α-cristobalite SiO2(101) surface with 4.9 single silanol groups per nm², adsorbed product of the step O-H* + SiMe3(OEt) → O-SiMe2(OEt)* + CH4, θ = 0.61 nm⁻²
functional: r2SCAN on r2SCAN+rVV10 geometries
remark: the product may have lower forms
change in vacuum level on adsorption (after minus before): -0.68 eV

hydroxylated (0001) surface of α-Al2O3 with a bridging OH density of 15.3 nm⁻², intact adsorbed Zr(NEtMe)4, θ = 0.73 nm⁻²
functional: r2SCAN on r2SCAN+rVV10 geometries
change in vacuum level on adsorption (after minus before): 0.22 eV

a-Si3N4 with 4.3 NH2 sites and 4.3 NH sites per nm² of surface, intact adsorbed AlCl3, θ = 0.86 nm⁻²
functional: r2SCAN on r2SCAN+rVV10 geometries
remark: one small patch, and a learned potential made the glass; the surface is metastable, as it has a lower form
change in vacuum level on adsorption (after minus before): 1.59 eV

hydroxylated m-HfO2(-111) with terminal and bridging OH coverages of 2.3 and 2.3 nm⁻², reacted HF (split into F (on Hf) and H (on O)), θ = 0.76 nm⁻²
functional: r2SCAN on r2SCAN+rVV10 geometries
remark: other products may be lower
change in vacuum level on adsorption (after minus before): -0.10 eV